Simulation summary

[LDA] ordered In0.5Ga0.5Se [No. 160] (remark: doubtful: it includes the strain energy of another functional's geometry): ΔHf = -0.48 eV/atom
[WC] Si5C [Imm2] (remark: doubtful: it includes the strain energy of another functional's geometry): ΔHf = 0.12 eV/atom
[PBEsol] Ni3CoZrHfSi4 [No. 3]: ΔHf = -0.86 eV/atom
[SevenNet-l3i5+D3(BJ) (machine-learned potential)] BiSbTe3 [R3m]: ΔHf = -0.19 eV/atom